Task: estimate the r²SCAN+rVV10 result for the reaction O-H* + Hf(NMe2)4 → O-Hf(NMe2)3* + HNMe2 (Hf(NMe2)4 = tetrakis(dimethylamido)hafnium) at a full inhibitor layer of 1,2,4-triazole (bound by triazole + OH* → C2H2N3* + H2O; 4.2 per nm²) on amorphous HfO2 with 6.7 OH/nm² (surface cell area 1.19 nm²) (remark: one patch of a glass that a learned potential made).
Answer: d_TS(H–N), reacting atoms 1.48 Å, d_TS(Hf–O), reacting atoms 4.58 Å, d_TS(O–H), reacting atoms 1.15 Å and d_TS(Hf–N), reacting atoms 2.29 Å